First-principles data

crystal, space group, system, theory, result, expt.
monoclinic LuGaHfO₅, "P2/m, monoclinic", -, r²SCAN, mass density 7.75 g/cm^3; cohesive energy E_c 6.71 eV per atom, -
triclinic LaPd₂VO₆, "P-1, triclinic", -, r²SCAN, mass density 5.75 g/cm^3; energy above the convex hull of competing phases 119 meV/atom; cohesive energy E_c 5.47 eV per atom, -
trigonal bismuth trioxide, "P3₁, trigonal", without spin polarization, r²SCAN, mass density 8.91 g/cm^3; cohesive energy E_c 3.82 eV per atom, Bi2O3 (P21/c): cohesive energy 3.61 eV per atom (heats of formation); Bi2O3 (phase not stated): density 9.044 g/cm³ (from fused basic nitrate)
hexagonal YFe₃Si₂, "P6₃/mmc, hexagonal", -, r²SCAN, mass density 5.78 g/cm^3; energy above the convex hull of competing phases -10 meV/atom; cohesive energy E_c 5.07 eV per atom; N(E_F) 0.45 per eV per atom, -
rhombohedral Bi₂Sb₂Se₃, "R-3m, rhombohedral", -, r²SCAN+D4, mass density 7.08 g/cm^3; energy above the convex hull of competing phases 9 meV/atom; N(E_F) 0.02 per eV per atom, -
trigonal Lu₂RuO₆, "P321, trigonal", -, r²SCAN, mass density 7.94 g/cm^3; energy above the convex hull of competing phases 47 meV/atom; cohesive energy E_c 6.10 eV per atom; N(E_F) 0.41 per eV per atom, -
monoclinic FeB₃, "C2/m, monoclinic", -, r²SCAN, mass density 4.73 g/cm^3; energy above the convex hull of competing phases 136 meV/atom; cohesive energy E_c 5.81 eV per atom; N(E_F) 0.16 per eV per atom, -
Mg3Ru2In5, R-3m, -, r²SCAN, mass density 5.97 g/cm^3; energy above the convex hull of competing phases 35 meV/atom; cohesive energy E_c 3.13 eV per atom; N(E_F) 0.44 per eV per atom, -
triclinic SrMoSiO₆, "P1, triclinic", -, r²SCAN, mass density 4.03 g/cm^3; energy above the convex hull of competing phases 50 meV/atom; cohesive energy E_c 6.04 eV per atom, -
orthorhombic Zn₄BeO₅, "Cmc2₁, orthorhombic", -, r²SCAN, mass density 5.51 g/cm^3; cohesive energy E_c 4.27 eV per atom, -
rhombohedral In₁₂P₁₀S₃, "R3, rhombohedral", -, r²SCAN+rVV10, mass density 4.61 g/cm^3; energy above the convex hull of competing phases 24 meV/atom; cohesive energy E_c 3.47 eV per atom, -
monoclinic Zn₃NiS₅, "P2₁, monoclinic", -, r²SCAN+rVV10, mass density 4.20 g/cm^3; energy above the convex hull of competing phases 79 meV/atom; cohesive energy E_c 3.54 eV per atom; N(E_F) 0.04 per eV per atom, -
rhombohedral Zr₃C, "R3, rhombohedral", -, r²SCAN, mass density 6.31 g/cm^3; energy above the convex hull of competing phases 22 meV/atom; cohesive energy E_c 6.70 eV per atom; N(E_F) 0.40 per eV per atom, -
layered lithium chromite, -, -, r²SCAN+U+rVV10, mass density 4.37 g/cm^3; energy above the convex hull of competing phases -141 meV/atom, -
Nb2Mn3Al, P63/mmc, -, r²SCAN, mass density 7.07 g/cm^3; cohesive energy E_c 4.55 eV per atom; N(E_F) 0.565 per eV per atom, -
orthorhombic LiMnOs₃, "Pbcm, orthorhombic", -, r²SCAN, mass density 14.02 g/cm^3; energy above the convex hull of competing phases 60 meV/atom; cohesive energy E_c 5.82 eV per atom; N(E_F) 0.56 per eV per atom, -
monoclinic AuGa₃O₆, "P2/m, monoclinic", -, r²SCAN, mass density 6.11 g/cm^3; energy above the convex hull of competing phases 42 meV/atom; cohesive energy E_c 4.46 eV per atom, -
Sr3Sn3Bi4, R-3m, no spin, r²SCAN, mass density 6.65 g/cm^3; cohesive energy E_c 2.81 eV per atom; N(E_F) 0.702 per eV per atom, -
orthorhombic tantalum monoboride, "Pnma, orthorhombic", without spin polarization, r²SCAN, mass density 14.16 g/cm^3; cohesive energy E_c 7.95 eV per atom; N(E_F) 0.182 per eV per atom, "TaB (orthorhombic, Cmcm): density 14.29 g/cm³ (X-ray density)"
monoclinic LaFeSnO₅, "P2₁/c, monoclinic", -, r²SCAN+U+rVV10, mass density 5.55 g/cm^3; energy above the convex hull of competing phases 150 meV/atom, -
Zn2PdIrS5, C2, -, r²SCAN+rVV10, mass density 6.02 g/cm^3; energy above the convex hull of competing phases 92 meV/atom; cohesive energy E_c 4.04 eV per atom; N(E_F) 0.16 per eV per atom, -
CaW2O7, P21/c, no spin, r²SCAN, mass density 6.67 g/cm^3; cohesive energy E_c 6.36 eV per atom, -
triclinic NiHf₂O₅, "P-1, triclinic", -, r²SCAN+U, mass density 8.84 g/cm^3; energy above the convex hull of competing phases 61 meV/atom, -
hexagonal YRu₃P₄, "P-6m2, hexagonal", -, r²SCAN+rVV10, mass density 6.77 g/cm^3; energy above the convex hull of competing phases 317 meV/atom; cohesive energy E_c 5.49 eV per atom; N(E_F) 0.56 per eV per atom, -